DFT results

Calculations on an I atom (in I3Si; bonded to Si; one of 3 alike) of the adsorbed product of the step N-H* + SiI4 → N-SiI3* + HI on β-Si3N4(0001) with 6.0 NH2 and 6.0 NH per nm² (coverage 0.67 per nm²) with r2SCAN ΔSCF on r2SCAN+rVV10 geometries (remark: not checked against measurements; the product may have lower forms) yield an I 3d5/2 core-level shift (CLS) from the line of I bound to Si in gas-phase SiI4 of -1.93 eV, an initial-state contribution to the I 3d5/2 core-level shift relative to I bonded to Si in gas-phase SiI4 of -1.09 eV and a core-hole screening part of the I 3d5/2 CLS relative to I bonded to Si in an isolated SiI4 molecule of -0.84 eV. With r2SCAN+rVV10, we obtain for the reaction Si2H6(g) → SiH3* + SiH3* (dissociative adsorption; SiH3 goes to the Ga atom and SiH3 to the As atom) at a threefold atom at the trench's edge and the dimer atom that it bears (bare Ga and bare As) on clean GaAs(001)-β2(2×4) (2.55 nm² cell) a transition-state interatomic distance of the Si–Ga bond made in the reaction of 2.59 Å, a transition-state interatomic distance of the Si–As bond made in the reaction of 2.49 Å, a TS bond length of the Si–Si bond that is cleaved of 2.68 Å and a lower bound on the size of the imaginary frequency along the reaction coordinate at the TS of 243 cm-1. Calculations on the O atom (of those within 4 Å) whose 1s level changes most at an O vacancy (charge +2) in amorphous In-Ga-Zn oxide (In:Ga:Zn = 4:2:3) with LAK with a full core hole on r2SCAN geometries (remark: such values missed their lab check; a learned potential made the glass; some sites aren't minima in HSE06; some sites include a lasting rearrangement of the glass) yield a mean O K-edge onset energy of the 3 sites coordinated by 3 In and 1 Zn (at a cross section of 0.25 Mb, 1 eV broadening, aligned to the experimental ZnO peak) of 530.78 eV, a normalized first moment of the O K-edge absorption spectrum over 528–548 eV (1 eV broadening, calibrated to the measured ZnO peak, 24-site average) of 538.37 eV, a spectral centre of mass of the O K-edge absorption (528 to 548 eV, 1 eV smearing, calibrated using the measured peak of ZnO, minimum among 24 sites) of 537.91 eV, a max E_centroid across 24 sites for O K-edge XAS (528–548 eV, 1 eV broadening, calibrated on the measured ZnO peak) of 538.98 eV, a 1-sigma spread of the intensity-weighted mean energy of the O K-edge absorption over 24 sites of 0.28 eV and a normalized first moment of the O K-edge absorption spectrum over 528–548 eV (1 eV broadening, calibrated to the measured ZnO peak, 5-site average for O bound to 2 In, 1 Ga and 1 Zn) of 538.50 eV. Calculations on the formation of 2 NH2* from N2H4* on Rh(211) at a precoverage of 2.8 CH2CHCH2 nm⁻² (slab cell with a surface area of 1.07 nm²) with rev-vdW-DF2 (remark: this method missed its lab check on clean surfaces' barriers; any barrier to entering the layer is left out) yield an apparent activation energy relative to the gas-phase reactant of -0.82 eV. Calculations on the etch step (*Ge)2(*GeBr)GeBr + NH3(g) → (*Ge)2(*GeBr)Ge(NH2) + HBr(g) (NH3 replacing Br) on (2×1) Ge(100) with one bromine atom chemisorbed on each atom of the surface dimers (A_cell = 1.28 nm²) with rev-vdW-DF2//r2SCAN+rVV10 (remark: r2SCAN+rVV10 missed its lab check on barriers; a higher saddle may lie on the way; no saddle was found) yield an E_a (from the adsorbed state) of 1.03 eV and an effective barrier (largest energy rise from an earlier to a later state along the pathway, including desorption) of 1.03 eV. With DFT (r2SCAN), we obtain for an O atom (bonded to 2 In and 1 Ga; 2.85 Å from the defect) at interstitial H (charge +1; as a hydroxyl; nearest metals Ga at 2.4 Å, Ga at 2.6 Å, Ga at 2.8 Å, In at 3.1 Å and Zn at 3.1 Å) in amorphous In-Ga-Zn oxide (In:Ga:Zn = 2:1:1) (remark: such values missed their lab check; a learned potential made the glass) an electric quadrupole coupling constant C_Q of the O-17 nucleus of 5.54 MHz and an electric-field-gradient (EFG) asymmetry η of 0.58. Calculations on H_O (one H on an O site) in amorphous Al-Sn-Zn oxide with Al:Sn:Zn = 1:2:4 (Fermi energy set to the CBM, with respect to ½O2 and ½H2) with DFT (r2SCAN) (remark: a learned potential made the glass; not checked against measurements; some of its traps are shallow in r2SCAN, and may ionise in a larger cell; at some sites another trap is over 1 eV lower) yield a formation energy standard deviation among defect sites, charge -1 of 0.61 eV. Calculations on the reaction Sn(N2H4)2* + 4 F* → Sn vacancy + SnF4(N2H4)2(g) at a top Sn atom (originally bonded to 5 O and 1 F) on rutile-structured SnO2(110) after surface fluorination to 9.3 F/nm² (1.29 nm² slab cell) with HSE06-D3(BJ)//r2SCAN+rVV10 (remark: not checked against measurements; a state may be metastable; sensitive to the slab's thickness) yield an energy cost of releasing the etch product from the surface into the gas phase of 3.75 eV.